Calculations on the vapor-phase abstraction reaction of (ethylcyclopentadienyl)dicarbonylrhodium with NH2 to Rh(cyclo[C(CH2CH2)CHCHCHCH])(CO)2 + NH3 with r2SCAN-D4//ωB97X-D3(BJ) (remark: the same calculation in ωB97M-V missed its lab check on transition metals' reaction enthalpies) yield a reaction enthalpy at 298 K of -27.6 kJ/mol. With HISS, we obtain for interstitial H in amorphous In2O3 (in cells of 150 atoms) (remark: a learned potential made the glass; not checked against measurements; some of its traps are shallow in r2SCAN, and may ionise in a larger cell) a standard deviation over sites of the energy as a hydroxyl beside two trapped electrons less that as a hydride (charge -1) of 0.60 eV. Calculations on the reaction Ir(acac)(CO)2* → Ir(CH3C(O)CC(CH3)O)(CO)2* + H* on Ir(111) precovered with 15.5 Zn per nm² (1.61 nm² cell, acac: acetylacetonate) with harmonic transition-state theory on r2SCAN+rVV10//rev-vdW-DF2 (remark: the same calculation in rev-vdW-DF2 missed its lab check on clean surfaces' barriers; may be too fast, as any rise to the separated fragments isn't counted) yield a log10 of the forward rate constant in s⁻¹ (200 °C) of -14.0, a log10 of the forward rate constant in s⁻¹ (300 °C) of -9.5, a log10 of the forward rate constant in s⁻¹ (400 °C) of -6.2 and a log10 of the reaction probability per collision from the gas (300 °C) of -17.7. With r2SCAN, we obtain for an O atom (bonded to 3 Ga; 2.85 Å from the defect) at an O vacancy (charge +2; the missing O was bonded to 1 In and 2 Ga; nearest metals Ga at 2.4 Å, In at 2.5 Å, Ga at 3.4 Å, In at 3.4 Å and Ga at 3.4 Å) in amorphous 2:3:1 indium-gallium-zinc oxide (remark: such values missed their lab check; a learned potential made the glass; includes a lasting rearrangement of the glass) a quadrupole coupling C_Q of ¹⁷O of 6.14 MHz and a field-gradient asymmetry η of 0.06. With PBE0-D3(BJ)//ωB97X-D3(BJ) (ωB97X-V for some structures), we obtain for an intermediate species in the vapor-phase ligand exchange of NiCl2 with SiH2Cl2 producing NiHCl and SiHCl3 (triplet spin state, new bonds formed and old bonds not yet broken) (remark: not checked against measurements) an enthalpy at 298 K relative to the separated reactants of 14.0 kJ/mol. Calculations on the reaction NiCp(NO)* + H* → Ni(NO)* + CpH* on Al-terminated NiAl(100) with rev-vdW-DF2 (remark: this method puts whole depositions too far uphill; an adsorbate's ring lies on the surface, and has nearly left its metal) yield a reaction energy (each species adsorbed separately) of -0.24 eV. Calculations on near-interface V_O, amorphous Al2O3 on 1L WSe2 (2.5 Å deep in the a-Al2O3 layer measured from interface 2, bonded to 3 Al) with HSE06+D3(BJ) (remark: one site in one model; not converged with the cell's size; a lower structure may be missing; this method missed its lab check) yield an effective correlation energy U (charge +1) of -1.08 eV. Calculations on an As–Ti defect pair (As_Si–Ti_Si) in 4H-carborundum (lowest formation energy configuration for each q) with HSE06 (remark: the pair may not be bound; not checked against measurements) yield a change in formation energy at a hydrostatic volume change of -1.5% (charge +1, Fermi level at the valence band top) of 156 meV, a change in formation energy at a hydrostatic volume change of +1.5% (charge +1, Fermi level at the valence band top) of -151 meV, a change in formation energy at -2% biaxial strain in the (001) plane (charge +1, Fermi level at the valence band top) of 506 meV, a change in formation energy at +2% biaxial strain in the (001) plane (charge +1, Fermi level at the valence band top) of -354 meV, a change in formation energy at -1% strain under uniaxial stress along [100] in the most favourable orientation (charge +1, Fermi level at the valence band top) of 151 meV and a change in formation energy at +1% strain under uniaxial stress along [100] in the most favourable orientation (charge +1, Fermi level at the valence band top) of -54 meV. Calculations on an O atom (bonded to 1 In and 2 Ga; 2.80 Å from the defect) at interstitial H (charge +1; as a hydroxyl; nearest metals Ga at 2.3 Å, Ga at 2.5 Å, Ga at 2.6 Å, Ga at 2.7 Å and Ga at 2.9 Å) in amorphous In-Ga oxide (In:Ga = 1:5) with r2SCAN (remark: such values missed their lab check; a learned potential made the glass) yield a quadrupole coupling C_Q of ¹⁷O of 4.53 MHz and a field-gradient asymmetry η of 0.81. With rev-vdW-DF2, we obtain for the band of the Hf-N stretch of NH bonded to three Hf (mixed with the bend of NH bonded to three Hf; the higher in wavenumber of 2 such; one mode per cell) at the reacting site after the step N-H* + HfCl4 → N-HfCl3* + HCl on aminated monoclinic-phase HfO2(001) surface with 3.8 nm⁻² bridging NH2 plus 3.8 nm⁻² bridging OH (cell covering 1.1 square nanometres) (remark: not checked against measurements; the product may have lower forms) an infrared intensity (per cell, field normal to the surface) of 8.8 km/mol. Calculations on the transition state of the gas-phase protolysis Ir(hfac)(CO)2 + HI → IrI(CO)2 + Hhfac (singlet path, step 2 of 2; Hhfac: hexafluoroacetylacetone (enol), hfac: hexafluoroacetylacetonate) with ωB97X-D3(BJ) yield a Ir-O distance (bond that the reaction breaks) of 2.02 Å, a Ir-O Mayer bond order (bond that the reaction breaks) of 0.50, a H-I distance (bond that the reaction breaks) of 3.12 Å, a H-I Mayer bond order (bond that the reaction breaks) of 0.05, a Ir-I distance (bond that the reaction forms) of 2.59 Å and a Ir-I Mayer bond order (bond that the reaction forms) of 0.83. Calculations on the reconstructed clean β-Si3N4(0001) surface after adsorption of 0.7 HF molecules per nm² (simulation cell with a 1.50 nm² cross-section parallel to the surface) with r2SCAN+rVV10 yield a mean Bader charge before the modification (surface Si bonded to 1 F of the added atoms) of 3.05 e, a mean Bader charge after the modification (surface Si bonded to 1 F of the added atoms) of 3.24 e, a mean length of the intact back bonds to N before the modification (surface Si bonded to 1 F of the added atoms) of 1.696 Å and a mean length of the intact back bonds to N after the modification (surface Si bonded to 1 F of the added atoms) of 1.759 Å.